[harmonic transition-state theory on RPBE//rev-vdW-DF2] reaction SiF* + H* → HF* + Si* on Rh(211): log10 of the site-normalized forward rate constant in s⁻¹ at unit coverages, 200 °C = -6.9, log10 of the site-normalized forward rate constant in s⁻¹ at unit coverages, 300 °C = -3.4, log10 of the site-normalized forward rate constant in s⁻¹ at unit coverages, 400 °C = -0.9, log10 of the backward rate constant in site⁻¹ s⁻¹ at 300 °C and unit coverages = 9.6
[harmonic transition-state theory on rev-vdW-DF2] the reaction CH3* → CH2* + H* on Ru(10-15) (remark: this method missed its lab check on barriers): log10 of the forward rate constant in s⁻¹ at 200 °C = 7.8, log10 of the forward rate constant in s⁻¹ at 300 °C = 8.7, log10 of the forward rate constant in s⁻¹ at 400 °C = 9.3, log10 of the backward rate constant in site⁻¹ s⁻¹ at 300 °C and unit coverages = 6.8
[harmonic transition-state theory on optB88-vdW//rev-vdW-DF2] the reaction Al(CH3)Cl2* → Al(CH3)Cl* + Cl* on Mo(321) (remark: the same calculation in rev-vdW-DF2 missed its lab check on barriers; the saddle is mainly another motion than the bond's breaking; further bonds break past the saddle): log10 of the forward rate constant in s⁻¹ at 200 °C = 12.9, log10 of the forward rate constant in s⁻¹ at 300 °C = 12.9, log10 of the forward rate constant in s⁻¹ at 400 °C = 12.9, log10 of the backward rate constant in site⁻¹ s⁻¹ at 300 °C and unit coverages = 8.0, common logarithm of the reaction probability per molecule striking the surface from the gas at 300 °C = 0.0